First-principles data

hexagonal GaB2As3 (space group P6_3mc, #186) | HSE06 hybrid DFT | calculated smallest direct gap 0.929 eV
trigonal Ga7AlTeSe7 (space group P3m1, #156) | BEEF-vdW | calculated smallest direct gap 0.695 eV